Computed values

r2SCAN+rVV10 run on C12H12N10NiO4S2 (space group P-1) finished: number of electrons in occupied 3d states per Ni atom = 8.2, DOS-weighted average of E − E_VBM over occupied Ni 3d states = -1.58 eV, number of electrons in occupied 2p states per C atom = 2.2, DOS-weighted average of E − E_VBM over occupied C 2p states = -5.66 eV, number of electrons in occupied 2p states per O atom = 4.8, DOS-weighted average of E − E_VBM over occupied O 2p states = -4.50 eV
r2SCAN run on monoclinic La3Ga2Si2 (space group C2/m, monoclinic) finished: number of electrons in occupied 5d states per La atom = 2.2, centre of gravity of the occupied La 5d states with respect to the Fermi energy = -2.17 eV, number of electrons in occupied 4f states per La atom = 0.1, centre of gravity of the occupied La 4f states with respect to the Fermi energy = -1.67 eV, number of electrons in occupied 4s states per Ga atom = 1.0, centre of gravity of the occupied Ga 4s states with respect to the Fermi energy = -6.81 eV
r2SCAN run on monoclinic Y4GeTeS2 (space group P2/m, monoclinic) finished: number of electrons in occupied 4d states per Y atom = 2.1, number of electrons in occupied 4s states per Ge atom = 1.3, centre of gravity of the occupied Ge 4s states with respect to the Fermi energy = -8.47 eV, number of electrons in occupied 4p states per Ge atom = 3.3, centre of gravity of the occupied Ge 4p states with respect to the Fermi energy = -1.98 eV, number of electrons in occupied 5s states per Te atom = 1.6
r2SCAN+rVV10 run on Cs3HIBr (space group P21/m) finished: number of electrons in occupied 5p states per Cs atom = 6.0, DOS-weighted average of E − E_VBM over occupied Cs 5p states = -8.39 eV, number of electrons in occupied 1s states per H atom = 1.7, DOS-weighted average of E − E_VBM over occupied H 1s states = -0.15 eV, number of electrons in occupied 5p states per I atom = 5.7, DOS-weighted average of E − E_VBM over occupied I 5p states = -1.93 eV
r2SCAN+rVV10 run on trigonal CsPbScCl6 (space group P312, trigonal) finished: number of electrons in occupied 5p states per Cs atom = 6.0, DOS-weighted average of E − E_VBM over occupied Cs 5p states = -6.27 eV, number of electrons in occupied 6s states per Pb atom = 2.0, DOS-weighted average of E − E_VBM over occupied Pb 6s states = -5.57 eV, number of electrons in occupied 6p states per Pb atom = 1.2, number of electrons in occupied 3d states per Sc atom = 1.5
r2SCAN+U run on monoclinic Sr3CoRuO6 (space group C2/c, monoclinic) finished: number of electrons in occupied 3d states per Co atom = 7.2, DOS-weighted average of E − E_VBM over occupied Co 3d states = -4.00 eV, number of electrons in occupied 4d states per Ru atom = 5.9, DOS-weighted average of E − E_VBM over occupied Ru 4d states = -3.70 eV, number of electrons in occupied 2p states per O atom = 5.2, DOS-weighted average of E − E_VBM over occupied O 2p states = -3.56 eV
r2SCAN run on tetragonal Zr2TiAu (space group P4_2/mmc, tetragonal) finished: number of electrons in occupied 4d states per Zr atom = 3.2, centre of gravity of the occupied Zr 4d states with respect to the Fermi energy = -1.49 eV, number of electrons in occupied 3d states per Ti atom = 2.8, centre of gravity of the occupied Ti 3d states with respect to the Fermi energy = -1.06 eV, number of electrons in occupied 5d states per Au atom = 9.4, centre of gravity of the occupied Au 5d states with respect to the Fermi energy = -5.21 eV
r2SCAN run on tetragonal Rb2TlPaF8 (space group I-4m2, tetragonal) finished: number of electrons in occupied 6d states per Pa atom = 1.3, DOS-weighted average of E − E_VBM over occupied Pa 6d states = -3.68 eV, number of electrons in occupied 5f states per Pa atom = 1.3, DOS-weighted average of E − E_VBM over occupied Pa 5f states = -2.61 eV, number of electrons in occupied 2p states per F atom = 5.5, DOS-weighted average of E − E_VBM over occupied F 2p states = -2.43 eV
r2SCAN+U run on orthorhombic RbAlCrF6 (space group Imma, orthorhombic) finished: number of electrons in occupied 2p states per F atom = 5.7, DOS-weighted average of E − E_VBM over occupied F 2p states = -6.43 eV
r2SCAN run on monoclinic CaY4S4 (space group C2/m, monoclinic) finished: number of electrons in occupied 4d states per Y atom = 2.1, number of electrons in occupied 3p states per S atom = 4.8, centre of gravity of the occupied S 3p states with respect to the Fermi energy = -5.19 eV
r2SCAN+rVV10 run on monoclinic C3H5ClN4O4 (space group P2_1/c, monoclinic) finished: number of electrons in occupied 2p states per N atom = 2.8, DOS-weighted average of E − E_VBM over occupied N 2p states = -5.45 eV, number of electrons in occupied 3p states per Cl atom = 4.9, DOS-weighted average of E − E_VBM over occupied Cl 3p states = -3.52 eV
r2SCAN+U+rVV10 run on monoclinic NaTlFeCl5 (space group C2/c, monoclinic) finished: number of electrons in occupied 6s states per Tl atom = 2.0, DOS-weighted average of E − E_VBM over occupied Tl 6s states = -2.71 eV, number of electrons in occupied 6p states per Tl atom = 0.7, number of electrons in occupied 3d states per Fe atom = 5.8, DOS-weighted average of E − E_VBM over occupied Fe 3d states = -5.92 eV, number of electrons in occupied 3p states per Cl atom = 5.5